amorphous oxide of Ga and Zn in the atomic ratio 1:5, Zn atom (bonded to 4 O; 2.52 Å from the defect) at interstitial H (charge -1; as a hydroxyl; nearest metals Zn at 2.5 Å, Zn at 2.6 Å, Zn at 2.7 Å, Zn at 2.8 Å and Zn at 2.9 Å); LAK on r2SCAN geometries (remark: such values missed their lab check; a learned potential made the glass; metals trap two of the electrons, and in HSE06 such forms are almost never as stable as charge +1; includes a lasting rearrangement of the glass); QCC C_Q for Zn-67 29.6 MHz
amorphous Ga-Zn oxide (Ga:Zn = 1:2), Zn atom (bonded to 5 O; to 4 O without the defect; 2.49 Å from the defect) at interstitial H (charge -1; as a hydroxyl; nearest metals Zn at 2.5 Å, Zn at 2.6 Å, Ga at 2.7 Å, Zn at 2.7 Å and Ga at 2.7 Å); DFT-r2SCAN (remark: such values missed their lab check; a learned potential made the glass; metals trap two of the electrons, and in HSE06 such forms are almost never as stable as charge +1; includes a lasting rearrangement of the glass); QCC C_Q for Zn-67 -26.4 MHz; quadrupole asymmetry parameter η 0.81
amorphous oxide of In and Zn in the atomic ratio 1:2, Zn atom (bonded to 4 O at 1.97 to 2.07 Å), no defects, quench #3; LAK on r2SCAN geometries (remark: such values missed their lab check; a learned potential made the glass); QCC C_Q for Zn-67 20.3 MHz
amorphous oxide of In and Zn in the atomic ratio 1:1, Zn atom (bonded to 4 O; 3.91 Å from the defect) at interstitial H (charge -1; as H on metal; nearest metals Zn at 1.6 Å, In at 2.0 Å, In at 2.7 Å, Zn at 2.7 Å and Zn at 2.8 Å); HSE06 on r2SCAN geometries (remark: such values missed their lab check; a learned potential made the glass; usually not the lowest form at this charge; includes a lasting rearrangement of the glass); QCC C_Q for Zn-67 -22.8 MHz
amorphous oxide of Ga and Zn in the atomic ratio 1:1, Zn atom (bonded to 4 O; 2.82 Å from the defect) at interstitial H (charge -1; as H on metal; nearest metals Zn at 1.7 Å, Zn at 1.7 Å, Zn at 2.8 Å, Zn at 3.1 Å and Ga at 3.2 Å); LAK on r2SCAN geometries (remark: such values missed their lab check; a learned potential made the glass; usually not the lowest form at this charge); QCC C_Q for Zn-67 -21.4 MHz
amorphous oxide of In and Zn in the atomic ratio 1:3, Zn atom (bonded to 4 O; 3.45 Å from the defect) at an O vacancy (charge 0; the missing O was bonded to 2 In and 1 Zn; nearest metals Zn at 1.2 Å, In at 1.9 Å, In at 2.1 Å, Zn at 3.2 Å and Zn at 3.4 Å); HSE06 on r2SCAN geometries (remark: such values missed their lab check; a learned potential made the glass); QCC C_Q for Zn-67 12.7 MHz
amorphous In-Zn oxide (In:Zn = 1:5), Zn atom (bonded to 4 O; 3.35 Å from the defect) at interstitial H (charge -1; as H on metal; nearest metals Zn at 1.6 Å, Zn at 1.9 Å, Zn at 2.1 Å, Zn at 3.0 Å and Zn at 3.1 Å); HSE06 on r2SCAN geometries (remark: such values missed their lab check; a learned potential made the glass; usually not the lowest form at this charge); QCC C_Q for Zn-67 -20.8 MHz
non-crystalline In–Ga–Zn oxide with [In]:[Ga]:[Zn] = 1:3:6, Zn atom (bonded to 4 O; 3.97 Å from the defect) at interstitial H (charge -1; as a hydroxyl; nearest metals Ga at 2.5 Å, Zn at 2.7 Å, Ga at 2.8 Å, Zn at 2.9 Å and In at 2.9 Å); HSE06 on r2SCAN geometries (remark: such values missed their lab check; a learned potential made the glass; metals trap two of the electrons, and in HSE06 such forms are almost never as stable as charge +1; includes a lasting rearrangement of the glass; the sign means little, as η is near 1); QCC C_Q for Zn-67 -10.3 MHz
amorphous In-Ga-Zn oxide (In:Ga:Zn = 2:1:1), Zn atom (bonded to 4 O; 3.30 Å from the defect) at an O vacancy with one H 2.9 Å away (charge -1; as H on metal; the missing O was bonded to 2 In, 1 Ga and 1 Zn; the metals nearest to the vacant site are Ga at 1.6 Å, In at 1.9 Å, Zn at 2.3 Å, In at 2.3 Å and Zn at 3.0 Å); LAK on r2SCAN geometries (remark: such values missed their lab check; a learned potential made the glass; it may ionize in a larger cell; metals trap two of the electrons, and in HSE06 such forms are almost never as stable as charge +1); QCC C_Q for Zn-67 19.8 MHz